Computed values

DFT (r2SCAN) gives Mn2NiGe (P4/mmm) an average volume per atom of 13.1 Å³ per atom.
DFT (r2SCAN) predicts that rhombohedral Lu3Mg2CrS8 (R-3m, no. 166) has an average volume per atom of 22.3 Å³ per atom.
DFT (r2SCAN) predicts that orthorhombic SrMgCu2Zn (Imm2, no. 44) has an average volume per atom of 20.1 Å³ per atom.
DFT (r2SCAN) gives orthorhombic SrIrPdAl5 (Imm2, no. 44) an average volume per atom of 18.9 Å³ per atom.